Simulation summary

- FeCo5Ga4 in P4/mmm: DFT (r2SCAN) G 96 GPa, Young's modulus of elasticity 247 GPa